compound  symmetry  theory  result  experimental value
rhombohedral Ag3SI  R3, #146  HSE06 hybrid DFT  calculated smallest direct band-gap energy Eg,dir 2.00 eV  Ag3SI (α, Im-3m): optical gap = 1.47 eV (298 K, quenched, photoacoustic spectroscopy)
trigonal LiSr2NI2  P-3m1, #164  r²SCAN+rVV10  calculated smallest direct band-gap energy Eg,dir 2.40 eV  -
CsYMgSe3  Cmcm  HSE06 hybrid DFT  calculated smallest direct band-gap energy Eg,dir 3.44 eV  -
OsSi4P4  P1  HSE06 hybrid DFT  calculated smallest direct band-gap energy Eg,dir 2.57 eV  -
tetragonal Li4SnS4  I-42m, #121  HSE06 hybrid DFT  calculated smallest direct band-gap energy Eg,dir 3.81 eV  Li4SnS4 (orthorhombic, Pnma): band gap = 3.54 eV
tetragonal TlMgGaS4  I-4, #82  HSE06 hybrid DFT  calculated smallest direct band-gap energy Eg,dir 2.64 eV  -
rhombohedral BaHf(BO3)2  R-3, #148  r2SCAN meta-GGA  calculated smallest direct band-gap energy Eg,dir 5.41 eV  -
rhombohedral MgIn2Se4  R3m, #160  HSE06+D3  calculated smallest direct band-gap energy Eg,dir 1.11 eV; crystallographic density Dx 5.20 g/cm³; ΔE vs. competing phases 88 meV/atom  -
α-HfNBr  -  r²SCAN+D4  calculated smallest direct band-gap energy Eg,dir 2.52 eV  -
monoclinic PdP2  C2/c, #15  HSE06+D3  calculated smallest direct band-gap energy Eg,dir 1.22 eV; crystallographic density Dx 5.85 g/cm³; ΔE vs. competing phases -191 meV/atom  density = 5.631 g/cm³ (NiP2 type, calculated from the unit cell)
trigonal YSnSbO6  P312, #149  HSE06 hybrid DFT  calculated smallest direct band-gap energy Eg,dir 5.12 eV  -
cubic Cs2PtH6  Fm-3m, #225  HSE06 hybrid DFT  calculated smallest direct band-gap energy Eg,dir 4.89 eV  -
ThZnAsN  R-3m  HSE06+D3  calculated smallest direct band-gap energy Eg,dir 1.53 eV; crystallographic density Dx 8.73 g/cm³; ΔE vs. competing phases 12 meV/atom  -
monoclinic CaSi2B2O8  P2_1/c, #14  r2SCAN meta-GGA  calculated smallest direct band-gap energy Eg,dir 6.55 eV  -
tetragonal TiCl2F2  I4/mmm, #139  HSE06 hybrid DFT  calculated smallest direct band-gap energy Eg,dir 2.60 eV  -
monoclinic AlTaO4  P2/c, #13  r2SCAN meta-GGA  calculated smallest direct band-gap energy Eg,dir 4.46 eV  -
tetragonal Rb4ZrO4  P-42_1c, #114  HSE06 hybrid DFT  calculated smallest direct band-gap energy Eg,dir 4.55 eV  -
stannite-type Cu2CdSnTe4  -  HSE06+D3  calculated smallest direct band-gap energy Eg,dir 0.89 eV; crystallographic density Dx 6.25 g/cm³; ΔE vs. competing phases -1 meV/atom  density = 6.127 g/cm³ (stannite, 300 K, X-ray)
orthorhombic RbSnBr3  Cmc2_1, #36  HSE06 hybrid DFT  calculated smallest direct band-gap energy Eg,dir 2.81 eV  -
hexagonal CsLaO2  P6_3/mmc, #194  r²SCAN+rVV10  calculated smallest direct band-gap energy Eg,dir 3.37 eV  -
monoclinic ordered AgTe0.5S1.5  Cc, #9  HSE06 hybrid DFT  calculated smallest direct band-gap energy Eg,dir 2.27 eV  -
rhombohedral Bi2HgTiO6  R3, #146  HSE06 hybrid DFT  calculated smallest direct band-gap energy Eg,dir 3.40 eV  -
monoclinic KNa2BaH5  C2, #5  HSE06 hybrid DFT  calculated smallest direct band-gap energy Eg,dir 4.37 eV  -
rhombohedral ordered RaTe0.5Se0.5  R-3m, #166  HSE06 hybrid DFT  calculated smallest direct band-gap energy Eg,dir 2.86 eV  -